Calculated properties

A Rh-for-Ni substitution in CsCl-type nickel monoaluminide was studied in RPBE (remark: not checked against measurements), where its isotropic principal value of the elastic dipole (positive if it expands the crystal) equals 3.3 eV.

the aqueous cleavage of the Si-Br bond of Si(SiH3)3-Br (a cluster model of silicon after a halogen's etch) by HF (2 further explicit waters, etchant at 1 mol/L, associative path) was studied in ωB97M-V/C-PCM//B3LYP-D4 (remark: this method missed its lab check), where its Gibbs energy barrier at 25 °C (largest rise from the reactants or any minimum reached first) equals 58.8 kJ/mol and its log10 of the Eyring rate per bond in s⁻¹ (25 °C, 1 mol/L of etchant) equals 2.5.

Within binary-encounter-Bethe (BEB) theory on Hartree-Fock orbitals with an ωB97M-V threshold, gaseous HiPr-fmd (name: N,N'-diisopropylformamidine) is found to have a peak total electron-impact ionization cross section of 22.1 Å².

Within rev-vdW-DF2//r2SCAN+rVV10, the reaction Ru(EtCp)2 → C14H17Ru* + H* (by C-H scission, on the surface's metal atoms; Ru(EtCp)2 = bis(ethylcyclopentadienyl)ruthenium) at a full inhibitor layer of trimethoxy(propyl)silane (bound by Si(nPr)(OMe)3 → SiC5H13O2* + CH3O*; 1.7 per nm²) on bare TiN(100) (1.78 nm² cell) (remark: not checked against measurements; other bonds change too) is found to have a reaction energy (from the separated reactants to the adsorbed products) of 1.67 eV.

Within r2SCAN+rVV10//rev-vdW-DF2, the reaction CHNH* → CNH* + H* on Al-terminated RuAl(100) (remark: not checked against measurements) is found to have a reaction energy (each species adsorbed separately) of 0.91 eV.

Within RPBE, interstitial O in Ni [Fm-3m] (in the lowest form on its migration path) is found to have a local moment on the solute of 0.1 μB and a change in the total moment from the defect of -0.3 μB.

Within r2SCAN + defect scattering theory, a Ni-for-Si substitution in orthorhombic rhodium silicide (RhSi) [Pnma, #62] (remark: not checked against measurements; only the initial slope, as a whole at.% may add far less; it's magnetic in only some functionals) is found to have a residual resistivity in the dilute limit (averaged over directions) of 131 μΩ cm per at.%, a residual resistivity in the dilute limit (along a) of 294 μΩ cm per at.%, a residual resistivity in the dilute limit (along b) of 24.2 μΩ cm per at.% and a residual resistivity in the dilute limit (along c) of 74.7 μΩ cm per at.%.

Within r2SCAN+rVV10, SiMe3Cl adsorbed on bare rutile TiO2(110) (molecular adsorbate, areal density 0.87 nm⁻²) (remark: at best metastable, as a reacted form is lower in r2SCAN+rVV10) is found to have a deformation energy of the surface of 0.10 eV, a deformation energy of the adsorbate of 0.05 eV, an interaction energy of the deformed adsorbate and surface of -1.08 eV and a nonlocal dispersion term of the adsorption energy of -0.43 eV.

Within transition-state theory on r2SCAN+rVV10, a single Mo adatom on the Cu_0.75Ag_0.25 top layer of Cu(100) (remark: not checked against measurements; the search for paths was incomplete; the adatom is metastable, as it's lower once it enters or rearranges the surface; a saddle lies slightly off the traced path; the added element's arrangement is assumed; the prefactor is assumed, and may be tenfold off) is found to have a rate per path of exchange with a surface atom (25 °C) of 8.9 s⁻¹, a rate per path of exchange with a surface atom (100 °C) of 1900 s⁻¹, a rate per path of exchange with a surface atom (250 °C) of 860000 s⁻¹ and a rate per path of exchange with a surface atom (400 °C) of 2.5e+07 s⁻¹.

the reaction AlI2(g) + e⁻ → AlI⁻(g) + I(g) was studied in CCSD(T)//ωB97X-D3(BJ) (remark: not checked against measurements), where its thermochemical threshold energy at 0 K equals 1.10 eV.

Within RPBE//rev-vdW-DF2, the reaction SiN(CH3)2* → N(CH3)2* + Si* on Si-terminated tetragonal MoSi2(112) (remark: no saddle, as the path falls straight to the products; the top lies below the separated reactants or products) is found to have an energy of the proposed path's top above the adsorbed reactant of -0.09 eV.

Within scalar-relativistic r2SCAN, an isolated pair of neutral F and In atoms (lowest electronic state found, relative to the separate atoms) (remark: not checked against measurements) is found to have an interaction energy (1.1 Å apart) of 42.79 eV, an interaction energy (1.2 Å apart) of 23.88 eV, an interaction energy (1.3 Å apart) of 11.86 eV, an interaction energy (1.4 Å apart) of 4.395 eV, an interaction energy (1.5 Å apart) of -0.145 eV and an interaction energy (1.6 Å apart) of -2.835 eV.

the aqueous equilibrium [Ce(H2O)8]³⁺ + C6H5O7³⁻ ⇌ [Ce(C6H5O7)(H2O)6] + 2 H2O (ligand, in any protonation state: citrate) was studied in ωB97M-V/C-PCM//B3LYP-D4 with no outer waters (remark: the same calculation in ωB97M-V/SMD missed its lab check), where its log10 of the binding constant at 25 °C equals 36.2.

Within r²SCAN, an O atom (bonded to 1 Ga and 2 Zn; 2.62 Å from the defect) at interstitial H (charge -1; as H on metal; nearest metals Zn at 1.7 Å, Zn at 1.9 Å, Zn at 2.1 Å, Ga at 2.7 Å and Zn at 2.7 Å) in amorphous InGaZnO4 of low density (5.53 g/cm³) (remark: such values missed their lab check; a learned potential made the glass; usually not the lowest form at this charge) is found to have a quadrupole coupling C_Q of ¹⁷O of 5.08 MHz and a field-gradient asymmetry η of 0.32.

Within PBEsol, the band of the Si-Si stretch of SiH3 bonded to Si (mixed with the motion of the slab's own bonds; one mode per cell) at the reacting site after the step SiH4(g) → SiH3* + H* (at two neighbouring top atoms (bare Si and bare Si)) on otherwise H-saturated Si(111) surface (1.2 nm² surface cell) (remark: the product may have lower forms) is found to have a harmonic wavenumber of 447 cm-1.

A complex of the Zn vacancy and a Cu-for-Zn substitution in zinc oxide (ZnO) (most stable geometry for each charge state) was studied in r²SCAN (remark: not checked against measurements), where its relaxation volume (charge 0) equals -1.8 Å³, its slope of the formation energy with tensile biaxial strain in the (001) plane (charge 0) equals 20 meV/%, its slope of the formation energy with tensile strain under uniaxial stress along [100] (charge 0, minimum over orientations) equals 4 meV/% and its slope of the formation energy with tensile strain under uniaxial stress along [100] (charge 0, maximum over orientations) equals 6 meV/%.

Within r2SCAN+rVV10, the reaction O-H* + InMe3 → O-InMe2* + CH4 (first ligand exchange) on hydroxylated monoclinic ZrO2(-111), with 4.5 bridging OH per nm² (cell area 1.33 nm²) (remark: not checked against measurements) is found to have a reaction energy (from the separated reactants to the separated products) of -2.19 eV, a reaction energy (from the separated reactants to the adsorbed products, before desorption) of -2.36 eV and a desorption energy of the gaseous product of 0.18 eV.

Si-terminated TiSi(210) (lattice constants b < c < a) with adsorbed C2H4 was studied in rev-vdW-DF2 (remark: this method missed its lab check on binding energies), where its harmonic free energy of adsorption at 10 Pa (200 °C) equals 0.42 eV, its harmonic free energy of adsorption at 10 Pa (300 °C) equals 0.67 eV and its harmonic free energy of adsorption at 10 Pa (400 °C) equals 0.91 eV.

F/Al(111) with 7.3 F atoms nm⁻² adsorbed on the originally clean surface (0.83 nm² supercell) was studied in rev-vdW-DF2//r2SCAN+rVV10 (remark: a rebuilt layer, which a real surface needn't reach; r2SCAN+rVV10 missed its lab check on level shifts), where its work function equals 4.84 eV and its change in work function from the unmodified surface equals 0.60 eV.

Within ωB97M-V/C-PCM//B3LYP-D4, the oxidative attack of H2O2 on the Si–Si bond of SiH2(SiH3)–SiH3 (a cluster representing silicon) in water (stepwise oxidative pathway, 1 M etchant, 3 added explicit waters) (remark: this method missed its lab check; the change with temperature is unreliable) is found to have a log10 of the Eyring rate per bond in s⁻¹ (80 °C, 1 mol/L of etchant) of -10.1.

Within HSE06, cubic W2Zr [Fd-3m, #227] (r2SCAN-optimized geometry) is found to have a product ρλ of resistivity and mean free path (constant mean free path) of 17.7 ×10⁻¹⁶ Ω m².

cubic gallium arsenide (GaAs) [F-43m, #216] (compression ∥ [100], all other σ_ij = 0) was studied in PBEsol (remark: not checked against measurements), where its ideal compressive strength (first peak of the true stress) equals 7.62 GPa and its engineering compressive strain at the peak stress equals 18 %.

Within r2SCAN+rVV10//rev-vdW-DF2, the reaction Ru(OH)F4* + H* → RuF4* + H2O* on Ru(0001) (remark: the same calculation in rev-vdW-DF2 missed its lab check; the saddle is only one stage's, and another may be higher; DFT didn't follow the whole path) is found to have an activation barrier from the separately adsorbed reactants of 1.32 eV.

Within ωB97M(2)//PBE0-D3(BJ), the gas-phase reaction Pt(MeCp)Me3 + H2 → PtHMe3 + MeCpH (remark: not checked against measurements; a species has a lower, rearranged form) is found to have a reaction enthalpy at 298 K of 194.9 kJ/mol.

one Ir atom on free-standing pristine monolayer 1H-WS2 (where it lands, in a periodic sheet of 81 atoms) was studied in HSE06+rVV10 on r2SCAN+rVV10 geometries, where its highest filled level relative to the vacuum (on the atom's side) equals -5.56 eV and its lowest empty level relative to the vacuum (on the atom's side) equals -4.56 eV.

the gas-phase dissociation n-C3F7OCF=CF2⁻ → n-C3F7⁻ + CF2CFO (parent molecule: perfluoro(propyl vinyl ether)) was studied in ωB97M-V//ωB97X-D3(BJ) (remark: not checked against measurements), where its dissociation energy at 0 K equals 0.56 eV.

an extra Cu atom in hydrogenated amorphous silicon carbide (SiC:H) with 42% H (charge +1, mean over cells) was studied in r²SCAN (remark: the glass is a bond-switching model), where its net spin moment (at the start of migration) equals 0 μB, its distance from Cu to its nearest atom (at the start of migration) equals 1.64 Å and its strain energy of the glass (at the start of migration) equals 1.14 eV.

Sc-substituted wurtzite GaN (50% cation-site substitution) ((0001) film, +2% biaxial strain, one Ga24Sc24N48 SQS, single-domain) was studied in LDA (remark: not checked against measurements), where its piezoelectric constant e33 equals 4.16 C/m², its piezoelectric constant e31 equals -0.75 C/m², its piezoelectric constant e15 equals -0.12 C/m² and its piezoelectric constant e31,f of a clamped film equals -5.13 C/m².

bcc Mo Σ3 (112)[1-10] symmetric tilt grain boundary containing Ti solute (one impurity atom per 0.73 nm²) was studied in r²SCAN (remark: only its sign was checked against measurements), where its Rice-Wang change in the work of separation per solute atom (negative if embrittling) (solute at its most stable site on either fracture surface) equals -0.13 eV and its change in the work of separation per area (solute at its most stable site on either fracture surface) equals -0.03 J/m².

the gas-phase reaction RhCp(chd) + NH3 → Rh(NH2)(chd) + CpH (chd: 1,3-cyclohexadiene) was studied in transition-state theory on r2SCAN-D4//ωB97M-V (remark: not checked against measurements; the saddle lies below the separated products; the barrier from the reactants' complex may be much higher), where its log10 of the rate per molecule in s⁻¹ under 100 Pa of the co-reactant (200 °C) equals -12.8, its log10 of the rate per molecule in s⁻¹ under 100 Pa of the co-reactant (300 °C) equals -10.2 and its log10 of the rate per molecule in s⁻¹ under 100 Pa of the co-reactant (400 °C) equals -8.3.

Within r2SCAN+rVV10, a C atom (bonded to 3 H and C; C-C 1.54 Å; the higher in binding energy of 2 such; one of 2 alike) of gaseous 2,2,6,6-tetramethyl-3,5-heptanedione (enol) (Hthd) (free molecule) is found to have a bond length C-H of 1.09 Å.

Within r²SCAN, an In atom (bonded to 6 O; to 5 O without the defect; 3.94 Å from the defect) at an O vacancy (charge +2; the missing O was bonded to 2 In and 1 Zn; nearest metals In at 1.9 Å, Zn at 2.0 Å, In at 2.2 Å, In at 3.0 Å and In at 3.2 Å) in amorphous In-Zn-O with In:Zn = 5:1 (remark: such values missed their lab check, which had only other elements; a learned potential made the glass; the structure isn't a minimum in HSE06) is found to have a quadrupole coupling C_Q of ¹¹⁵In of 193 MHz and a field-gradient asymmetry η of 0.77.